Cu3NiO6 (Cmmm) by r²SCAN+U → ε″ (interband, 3 eV) 8.4, ε″ (interband, 5 eV) 2.6
monoclinic ordered Ta0.5Nb0.5RuSb (#6) by DFT (r2SCAN) → CBM effective mass 0.34 m₀
L10 PtZn by DFT (r2SCAN) → (ρλ)_max (worst transport axis) 13.0 ×10⁻¹⁶ Ω m²
rhombohedral HfHSeI (#160) by r²SCAN+rVV10 → average Hf Bader charge 2.02 e, average H Bader charge -0.58 e, average Se Bader charge -0.95 e, average I Bader charge -0.49 e
Sr3GaAs3 (Pnma) by r²SCAN+rVV10 → shortest Ga–As distance 2.48 Å, shortest Sr–Ga distance 3.10 Å, shortest Sr–As distance 3.13 Å
orthorhombic Y5ScZn6 intermetallic (#65) by DFT (r2SCAN) → (ρλ)_max (worst transport axis) 16.4 ×10⁻¹⁶ Ω m²
monoclinic uranium tin chloride USn2Cl8 (#12) by r²SCAN+rVV10 → average volume per atom 30.2 Å^3/atom
Ac2HgIO8 (C2/m) by DFT (r2SCAN) → shortest I–O distance 1.86 Å, shortest Hg–O distance 1.97 Å, shortest Ac–O distance 2.47 Å